Calculated properties

harmonic transition-state theory on RPBE//rev-vdW-DF2 gives the reaction Ir(MeCp)(cod)* → Ir(cyclo[CCH2CH2CHCHCH2CH2CH])(MeCp)* + H* on Ir(111) (cod: 1,5-cyclooctadiene) (remark: an adsorbate's ring lies on the surface, and has nearly left its metal; no saddle was found on the path) a log10 of the backward rate constant in site⁻¹ s⁻¹ at 300 °C and unit coverages of -9.9.

r²SCAN gives an O atom (bonded to 1 In and 2 Ga; 2.72 Å from the defect) at interstitial H (charge -1; as H on metal; nearest metals Ga at 1.5 Å, In at 2.5 Å, Ga at 2.6 Å, Ga at 3.1 Å and In at 3.4 Å) in amorphous In-Ga mixed oxide with a molar In-to-Ga ratio of 2:1 (remark: not checked against measurements; a learned potential made the glass; usually not the lowest form at this charge; includes a lasting rearrangement of the glass; without the cell's charged background, about 0.2 eV higher per unit of positive charge; with the core hole its sign may differ) an initial-state ΔBE(O 1s) vs. the O mean in the defect-free film of -0.26 eV and an initial-state ΔBE(O 1s) vs. the same atom without the defect of -0.02 eV.

ωB97X-D3(BJ) predicts that the gas-phase oxidative addition Ru(cod)(CO)2 + Si2H6 → Ru(SiH3)2(cod)(CO)2 (cod: 1,5-cyclooctadiene) has a q(Ru) (Hirshfeld, product) of 0.22 e.

PBEsol ΔSCF on r2SCAN+rVV10 geometries predicts that a surface Al atom (bonded to 8 Al, and to O of the adsorbate; 0.1 Å above the adsorbate-free surface's top heavy atom; one of 2 alike) beside the adsorbed product of the step H2O → OH* + H* (H2O dissociates at a bond to H) on clean Al(111) (coverage 0.91 per nm²) (remark: its lab check passed, but had no case like this; the product may have lower forms) has a binding energy of the Al 2p3/2 photoemission line (zero at the Fermi level, calibrated using one measured line) of 73.19 eV and a binding energy offset of the aluminum 2p3/2 photoemission peak from the substrate's own peak of 0.55 eV.